Computed values

r2SCAN meta-GGA gives a Σ5(310) grain boundary in Cu, second form, with O in hole 2 a segregation energy normalized by the number of defects of -0.46 eV and a grain-boundary free volume of 0.837 Å.
LDA (VASP, on a learned potential's structure, mesh ang: 32) gives a (10-12) GB in Ru with S inserted in interstice 2 a segregation energy normalized by the number of defects of -1.59 eV and a γ_GB of -0.41 J m⁻².
r²SCAN (VASP, on a learned potential's structure, cutoff ev: 450, mesh ang: 32) gives the carbon-decorated Σ11(113) boundary in copper (interstitial site no. 1, supercell of 3 base cells) a segregation energy normalized by the number of defects of -0.72 eV.
LDA (VASP, on a learned potential's structure, mesh ang: 32) predicts that a (11-21) grain boundary in Ru with O in hole 1 has a segregation energy normalized by the number of defects of -0.98 eV and a γ_GB of 0.34 J m⁻².
r2SCAN meta-GGA gives a Σ13(320) grain boundary in Mo with vacancies at both the loose site and the tight site a segregation energy normalized by the number of defects of -2.76 eV, a γ_GB of 2.204 J m⁻² and a grain-boundary free volume of 0.274 Å.
r²SCAN (VASP, on a learned potential's structure, cutoff ev: 450, mesh ang: 32, semicore: True) gives a Σ3 (112) twin boundary in molybdenum with sulfur replacing the host atom at one spacious site per 2 boundary unit cells a segregation energy normalized by the number of defects of -0.91 eV and a γ_GB of 0.0300 J m⁻².
r²SCAN (VASP, on a learned potential's structure, grain ang: 14, mesh ang: 32, relaxed ang: 9) gives a Σ5(210) boundary in Rh with co-segregated B (interstitial position 1) and P (open substitutional position) a segregation energy normalized by the number of defects of -1.28 eV.
r2SCAN meta-GGA predicts that Ru (11-23) GB structure 2 with vacancies V_Ru (loose site) + V_Ru (tight site) has a segregation energy normalized by the number of defects of -1.58 eV, a γ_GB of 3.498 J m⁻², a grain-boundary free volume of 0.681 Å and a specific GB resistivity γ of 0.804 fΩ m².